Computed values

According to HSE06 ΔSCF on r2SCAN+rVV10 geometries, a C atom (in a molecule with no bond to the surface; bonded to H, 2 C and Ru; C-C 1.44 to 1.52 Å, C-Ru 2.16 Å; one of 4 alike) of intact adsorbed (benzene)(1,3-cyclohexadiene)ruthenium on silanol-terminated SiO₂ (α-cristobalite, (101) face) with 4.9 single ≡Si–OH sites per nm² (coverage 0.61 per nm²) (remark: not checked against measurements) has a core-level C 1s binding-energy shift (relative to C bonded to H, 2 C and Ru in gaseous Ru(C6H6)(chd), 1.43, 1.52 and 2.16 Å from its heavy neighbours) of 0.24 eV.